Simulation summary

## amorphous HfO₂ with 6.7 OH/nm², reaction O-H* + ZrCl4 → O-ZrCl3* + HCl at a full inhibitor layer of aniline (bound by aniline + OH* → C6H6N* + H2O; 4.2 per nm²), A = 1.19 nm², P = 10 Pa
transition-state theory on r²SCAN+rVV10 results
remark: not checked against measurements; one patch of a glass that a learned potential made; with estimated vibrations
log10 of the net rate per site in s⁻¹ at 150 °C, ignoring competing reactions: -7.9
log10 of the net rate per site in s⁻¹ at 250 °C, ignoring competing reactions: -6.8
log10 of the net rate per site in s⁻¹ at 350 °C, ignoring competing reactions: -6.0

## bare TiN(100), reaction MoCl5 → MoCl4* + Cl* at a full inhibitor layer of CF3C2H4SH (bound by CF3C2H4SH → C3H4SF3* + ½ H2; 5.6 per nm²), 1.78 nm² cell, gas at 10 Pa
transition-state theory on r²SCAN+rVV10 results
remark: not checked against measurements; from a constrained structure, not a true saddle; the final products' energy is unknown; the top may be a constrained point on the way into the layer; with estimated vibrations
log10 of the net rate per site in s⁻¹ at 250 °C, ignoring competing reactions: -44.0
log10 of the net rate per site in s⁻¹ at 400 °C, ignoring competing reactions: -34.7
log10 of the net rate per site in s⁻¹ at 550 °C, ignoring competing reactions: -28.7

## (101) surface of α-cristobalite SiO₂ with an areal chlorine density of 4.9 nm⁻², reaction MoOCl4 → MoOCl4* (with its Mo=O added across a bond of the surface's Si, which opens), A = 1.63 nm², P = 10 Pa
transition-state theory on ωB97M-V//r²SCAN+rVV10 results
remark: r2SCAN+rVV10 missed its lab check on sticking probabilities; the product can fall back, so it assumes a further step that takes 1 s; with estimated vibrations
log10 of the net rate per site in s⁻¹ at 150 °C, ignoring competing reactions: -36.2
log10 of the net rate per site in s⁻¹ at 250 °C, ignoring competing reactions: -31.9
log10 of the net rate per site in s⁻¹ at 350 °C, ignoring competing reactions: -29.0
log10 of the net rate per site in s⁻¹ at 450 °C, ignoring competing reactions: -26.9